Calculated properties

[PBE0] GaScY2N4 (space group R-3m), on the lattice of Y2ScInN4: calculated band gap = 2.32 eV
[rSCAN] TaHf (space group P-3m1): calculated band gap = 0.00 eV
[HSE06@PBE] Ca2PbSnO6 (space group C2/m): calculated band gap = 2.02 eV
[r2SCANh] Sn3CaSe2S2 (space group P4/mmm): calculated band gap = 0.00 eV
[HSE06] Sn2STe (space group Pm), -1.5% biaxial strain in the (010) plane: calculated band gap = 0.00 eV
[vdW-DF-cx] WHfSi4 (space group Amm2): calculated band gap = 0.00 eV
[GW (G₀W₀@LDA)] rocksalt RbBr (space group Fm-3m): calculated band gap = 6.68 eV [measured: band gap 7.4 eV (rocksalt)]
[PBEsol] Zr2GeSiO8 (space group R3m), at 3 GPa: calculated band gap = 4.75 eV